First-principles data

amorphous oxide with a metal composition of In:Ga:Zn = 3:1:1, O atom (bonded to 2 In and 1 Ga at 1.87 to 2.21 Å), defect-free, quenched sample 6 by r²SCAN with semicore states (remark: such values missed their lab check; a learned potential made the glass) -> ¹⁷O QCC (C_Q) 3.61 MHz
wet chemical oxidation of the Si-Si bond of Si(SiH3)(OH)2-SiH3 (Si cluster model) with aqueous Br2, 3 further explicit waters, etchant at 1 mol/L, one-step oxidation by B3LYP-D4/C-PCM (remark: this method missed its lab check) -> increase in Gibbs energy at 25 °C across the pair of points setting the barrier in ωB97M-V 49.5 kJ mol⁻¹
amorphous In-Ga-Zn oxide (In:Ga:Zn = 5:1:3), O atom (bonded to 1 In, 1 Ga and 2 Zn; 3.50 Å from the defect) at interstitial H (charge -1; as H on metal; nearest metals In at 1.8 Å, In at 1.9 Å, Zn at 2.8 Å, Ga at 2.9 Å and Zn at 3.2 Å) by r2SCAN (remark: not checked against measurements; a learned potential made the glass; usually not the lowest form at this charge; without the cell's charged background, about 0.2 eV higher per unit of positive charge; with the core hole its sign may differ) -> initial-state O 1s core-level binding energy shift relative to the O average in the defect-free film -0.20 eV, initial-state ΔBE(O 1s) vs. the same atom without the defect -0.01 eV
alpha-Al2O3 (R-3c), C on Al's site next to a vacancy of O, net spin 0 μB at charge +1 and 1 μB at charge 0, in a metastable form at charge 0 by r2SCAN (remark: one charge is never the lowest (negative U); such energies were too low in their lab check) -> vertical transition energy for radiative electron capture, initial charge state +1 1.76 eV, E_abs for electron photoemission to the conduction band from q = 0 (vertical) 4.94 eV, E_em^vert (h⁺ capture, initial q = 0) 2.21 eV, vertical absorption energy for exciting a valence band electron to the defect at charge +1 5.39 eV
a Si dangling bond (backed by three O) near the interface of SiO2 on Si0.5Ge0.5(001) strained to Si, 3.6 Å into the amorphous SiO2 from interface 2, total charge 0, reaction: Si-H + NH3 → Si-NH2 + H2 by HISS (remark: one path at one site in one model; an end point may not be fully relaxed; the reactants have a lower arrangement; not checked against measurements) -> activation energy of the forward reaction 1.57 eV
gaseous N2H2, name: diazene by G0W0@ωB97X-D3(BJ)//ωB97X-D3(BJ) (remark: not checked against measurements) -> ionization energy of occupied level 5, counted from the highest, degenerate levels grouped 23.3 eV, ionization energy of occupied level 6, counted from the highest, degenerate levels grouped 32.5 eV
clean Si(111)-(2×2) adatom–rest-atom surface, C atom (bonded to 3 H and C; one of 2 alike) of intact adsorbed acetylacetone (enol), coverage 0.65 per nm² by PBEsol ΔSCF on r²SCAN+rVV10 geometries (remark: the real surface's full reconstruction is left out; at best metastable, as a reacted form is lower) -> E_B(C 1s) (adsorbate-free surface E_vac = 0, calibrated to one experimental line) 289.31 eV
Cl2 adsorbed on bare In0.5Ga0.5As(110), coverage 0.69 per nm², intact by r²SCAN+rVV10 (remark: the alloy is an ordered stand-in; at best metastable, as a reacted form is lower in r2SCAN+rVV10) -> net Bader charge of the adsorbate -0.56 e, VL shift upon adsorption 0.53 eV
zircon (ZrSiO4), V_O-F_O pair, in its lowest form at each charge by DD-r²SCAN (remark: not checked against measurements) -> trace of the relaxation volume tensor for q = -1, E_F at the VBM 0.0 Å^3, V_rel (q = -1, E_F = CBM) -4.3 Å^3, formation energy shift per percent of tensile biaxial (001) strain, q = -1, at E_F = E_V -4 meV/%, strain derivative of the defect formation energy for uniaxial stress along [100] (tensile strain positive), charge state -1, E_F at the VBM, minimum over defect orientations -22 meV/%, maximum strain derivative of the defect formation energy over orientations, uniaxial tension along [100], charge state -1, Fermi level at the VBM 18 meV/%
zinc-blende gallium(III) arsenide (F-43m), Si_Ga-Si_As pair, charge 0, atom: Si with 1 Si at 2.34 Å and 3 Ga at 2.40 Å, part of the defect by r²SCAN ΔSCF (remark: such values missed their lab check; one k-point can split like atoms by about 0.3 eV; the frozen core may make Si's shifts 10 to 20% too large) -> Si 2p core-level shift with respect to Si_Ga in the +1 charge state -2.39 eV, initial-state Si 2p binding-energy shift with respect to the Si_Ga defect with charge +1 -2.36 eV, final-state contribution to the Si 2p core-level shift relative to Si on the Ga site in charge state +1 -0.03 eV
hexagonal La2O3 (P-3m1), N on O's site next to Sr on La's site, charge +3, spin 1/2, on the O site with 4 La at a mean 2.39 Å, about C1 symmetry, nucleus: O with 3 La at 2.36 to 2.40 Å and 1 Sr at 2.42 Å, 3.18 Å from the atom with the most spin by DD-PBE0 on HSE06 geometries -> ¹⁷O Fermi contact term -1.23 MHz, A_dip(¹⁷O) (A∥ = A_iso + 2A_dip) -1.05 MHz, nuclear quadrupole coupling constant of ¹⁷O 0.68 MHz, Voronoi spin population of the atom 0.005 electrons
reduced-density amorphous InGaZnO4 (ρ = 4.75 g cm⁻³), Zn atom (neighbours O at 1.94, 1.94 and 2.03 Å; H at 1.62 Å; nearest metal Ga at 2.84 Å; 1.62 Å from the defect) at an O vacancy holding one H (charge -1; as H on metal; the missing O was bonded to 3 In; nearest metals In at 1.7 Å, In at 1.7 Å, In at 2.2 Å, Zn at 3.1 Å and Zn at 3.3 Å) by HSE06 on r²SCAN geometries (remark: such values missed their lab check; a learned potential made the glass; it may ionize in a larger cell; metals trap two of the electrons, and in HSE06 such forms are almost never as stable as charge +1) -> ⁶⁷Zn NMR quadrupolar coupling parameter C_Q 18.7 MHz, electric-field-gradient (EFG) asymmetry η 0.36